Calculated properties

[r²SCAN] NaN3 in Pa-3: atomic volume = 13.7 Å³/atom
[r²SCAN] SrPtSb in P6̄m2: atomic volume = 27.0 Å³/atom